DFT results

| Crystal | Space group | Case | Functional | Surface energy [J m-2] |
|---|---|---|---|---|
| Ba-Cu-Zn compound BaCu2Zn9 | I4_1/amd, tetragonal | (110) face | r2SCAN | 1.07 |
| dysprosium nickel antimonide (DyNiSb2) | P4/nmm, tetragonal | (101) face, ISPIN = 1 | r2SCAN | 0.81 |